Computed values

Compound & Method & r_Ta–N (new bond in product 1) [Å] & Mayer bond order between the newly bonded Ta and N atoms in the first product & Hirshfeld charge q(Ta) in the first product [e] & Length of the newly formed H–O bond in the second product [Å] & H–O Mayer bond order in the second product (new bond) \\
\hline
homogeneous gas-phase protolytic reaction between Ta(CH3O)4(NH2) and NH3 producing Ta(CH3O)3(NH2)2 and CH3OH & ωB97X-D3(BJ) & 2.01 & 1.13 & 0.80 & 0.96 & 0.98 \\